DFT results

We ran DFT-PBEsol on CSbSc2 (P6_3/mmc, hexagonal) and found that its electrical resistivity of a square nanowire 8 nm wide at room temperature is 30.3 uOhm cm.